Q: What does r2SCAN give for a clinopyroxene magnesium metagermanate(001) slab (10.2-Å-thick slab)?
A: The valence band maximum below the vacuum level is 6.66 eV.

Task: estimate the rSCAN result for a 2D sheet of ZrSSe (space group No. 156) (4 monolayers) (remark: doubtful).
Answer: valence band maximum below the vacuum level 6.17 eV

Task: estimate the HSE06 result for a 2D sheet of BN (boron nitride).
Answer: valence band maximum below the vacuum level 6.62 eV

Q: What does HSE06@PBE give for a Ca2SbBr(11-20) slab (space group No. 187) (7.9-Å-thick slab)?
A: The valence band maximum below the vacuum level is 4.23 eV.